Simulation summary

1. clean Pt(111) surface, dimethylbis(methylcyclopentadienyl)hafnium adsorbed, 1.07 nm² of surface per supercell: r2SCAN+rVV10 (remark: a lower, reacted state exists; its electronic state is in doubt) shortest adsorbate–surface Hf–Pt distance (Hf of the adsorbate, Pt of the surface) 2.84 Å, shortest adsorbate–surface C–Pt distance (C of the adsorbate, Pt of the surface) 2.09 Å, maximum relative elongation of the molecule's Hf–C bonds on adsorption 17 %, net QTAIM (Bader) charge of the adsorbed species 0.81 e